Computed values

Al2InN3 in P6_3mc, no. 186 was studied in HSE06@PBE, where its theoretical band gap equals 2.44 eV.

Within GW (G₀W₀@PBE), W4S5Se3 in Pm, no. 6 (ε_biax = +3% in the (001) plane, all other strains zero) is found to have a theoretical band gap of 0.97 eV.

1T-SnSe2 in P-3m1 (+1.5% uniaxial strain along [1-100]) was studied in PBE+D3(BJ), where its theoretical band gap equals 0.26 eV. Experimentally, SnSe2 (P-3m1) has a band gap of 1.0 eV (n-type).

Within PW91, TaNb3N4 in P-6m2 (+1.5% uniaxial strain along [0001]) is found to have a theoretical band gap of 0.00 eV.